Simulation summary

Q: What does r2SCAN give for neutral V_Sn (12-fold site) in triclinic Sr3Pd4Sn7 (P-1, triclinic) (supercell size: 28 atoms, reference: pure elements)?
A: The formation energy is 0.90 eV.

Task: estimate the HSE06 result for the (010) surface of orthorhombic MgCdHgS3 (Imm2, orthorhombic) (thickness t = 8.2 Å).
Answer: electron affinity 4.01 eV

Q: What does r2SCAN give for the (010) surface of orthorhombic Y3Sc2InN6 (Cmmm, orthorhombic) (thickness t = 21.3 Å)?
A: The surface energy is 1.13 J/m².

Task: estimate the HSE06 result for Te_P in orthorhombic SrGaP (Pnma, orthorhombic) (site fraction 1/8) (remark: doubtful: it includes the strain energy of another functional's geometry).
Answer: substitution energy 0.39 eV

Task: estimate the r²SCAN+D3(BJ) result for a 2D slab of monoclinic AgGaP2S6 (C2, monoclinic) (1-layer slab).
Answer: hole mass (harmonic mean over directions) 0.985 m_e

Task: estimate the HSE06 result for the (10-10) surface of hexagonal Ni5Al (P-62m, hexagonal) (thickness t = 11.2 Å) (remark: doubtful: it includes the strain energy of another functional's geometry).
Answer: surface energy 1.68 J/m²

Q: What does WC give for neutral Cd_Ga in trigonal CdGa2SiO6 (P-3m1, trigonal) (40-site supercell)?
A: The calculated widest gap near the Fermi level is 0.798 eV and the calculated gap between filled and empty levels is 0.000 eV.

Task: estimate the r2SCAN result for the (010) surface of monoclinic La3Ru2Cu4 (C2/m, monoclinic) (thickness t = 6.3 Å).
Answer: mean distance to the nearest neighbour 2.471 Å, distance between the film's outermost nuclei 4.367 Å and shortest distance between two atoms 2.277 Å

Q: What does HSE06 give for the (101) surface of tetragonal MoPt3Cu2 (P4/mmm, tetragonal) (thickness t = 10.7 Å)?
A: The density of states within about 0.2 eV of the Fermi level is 0.417 states/eV per atom.

Task: estimate the r2SCAN result for Mg_Ag in hexagonal Co3Ag (P-6m2, hexagonal) (site fraction 1/9).
Answer: lattice constant a 2.611 Å, lattice constant c 8.486 Å and change in volume per atom -0.095 %

Task: estimate the PBEsol result for the (11-20) surface of rhombohedral Zr3C (R-3m, rhombohedral) (thickness t = 4.9 Å).
Answer: work function 3.27 eV

Task: estimate the PET-OMat-S (machine-learned potential) result for cubic RhGaSb (F-43m, cubic).
Answer: formation energy -0.40 eV per atom